Simulation summary

compound & symmetry & system & functional & remark & result \\
\hline
Cd$_3$TeS$_2$ & Cmc2$_1$ & put: acceptor, on: cation, density: 19, kelvin: 700, level: hse06-edges & py-sc-fermi, on r²SCAN's energies with HSE06's band edges & - & log10 of the free hole concentration in cm⁻³ at 700 K 13.9; Fermi energy E$_F$ above the valence band maximum at 700 K 0.90 eV \\
MoAl$_2$O$_6$ & P4$_2$/mnm & - & py-sc-fermi, on r²SCAN's energies with HSE06's band edges & perhaps far too low & log10 of the free hole concentration in cm⁻³ at 700 K 5.8 \\
Sc$_2$CdO$_4$ & Pnma & put: acceptor, on: cation, density: 19, kelvin: 700, level: hse06-edges & py-sc-fermi, on r²SCAN's energies with HSE06's band edges & or less & log10 of the free hole concentration in cm⁻³ at 700 K 9.1 \\